At the DFT-r2SCAN level, BaCu2Si2 (I4/mmm) shows a Fermi-level density of states of 0.40 per eV per atom.
At the DFT-r2SCAN level, Ca3Ag2Al7 (R-3m, No. 166) shows a reflectance dip wavelength of 410 nm and a R_min at the reflectivity dip of 56 %.
At the DFT-r2SCAN level, Na4Sn4(C2O4)3F6 (P-1, No. 2) shows a stiffness matrix element C45 of 0.0 GPa, a stiffness matrix element C46 of 2.0 GPa and a stiffness matrix element C56 of 7.9 GPa.
According to r²SCAN shifted to the HSE06 gap, Na3CuTi2S6 (C2/m, No. 12) has a calculated excess of the optical onset over the energy gap of 0.06 eV, an energy at which direct absorption first reaches 10 per micrometre of 1.27 eV, a direct optical absorption coefficient α at λ = 589 nm of 15 per μm and a photovoltaic efficiency limit of a 0.5 μm film from direct optical transitions of 31.5 %.
According to DFT-r2SCAN, NdAl2Ge2 (P-3m1) has a magnitude of CQ(Ge) of 9.83 MHz and a highest nuclear quadrupole resonance frequency of germanium of 1.64 MHz.
At the r²SCAN+rVV10 level, C7H7BN2O (P21/c) shows a magnitude of CQ(O) of 6.27 MHz and a highest nuclear quadrupole resonance frequency of oxygen of 1.83 MHz.
At the DFT-r2SCAN level, Mg6RhAu5 (Cmmm, No. 65) shows a partial DOS of Rh 4d states at EF per eV and Rh atom of 0.64 and a partial DOS of Au 5d states at EF per eV and Au atom of 0.054.
According to r²SCAN+rVV10, SrBi5O9 (P1) has a bulk modulus K of 61 GPa.